{"compound": "4H-silicon carbide", "system": "palladium replacing silicon (Pd(Si)), on the 2b site with 4 C neighbours at a mean 1.89 Å", "method": "r2SCAN with HSE06 band edges", "zero-phonon line for hole capture in charge state -1 [eV]": 1.70, "reorganization energy for hole capture by the q = -1 defect [eV]": 0.24, "average phonon energy ⟨ħω⟩ for hole trapping at a defect of charge -1 [meV]": 81, "lower limit on the Huang–Rhys factor for hole capture by a center of charge -1": 3.0, "classical barrier ΔEb for non-radiative hole capture in the -1 charge state [eV]": 2.16, "emission FWHM at 300 K for hole capture in charge state -1 [eV]": 0.35}